DFT results

compound  case  functional  remark  surface stress along the 6.37 Å cell edge (tensile positive) [N/m]  transverse surface stress (90° to the 6.37 Å cell axis, tensile > 0) [N/m]  shear surface stress along the 6.37 Å cell edge (absolute value) [N/m]
free-standing wurtzite (P6_3mc) GaN(10-10) slab with 6 cation layers  2×1 cell, with 3 H2O taken up on each face per 33 Å² cell  r2SCAN+rVV10  not checked against measurements  0.45  0.30  0.02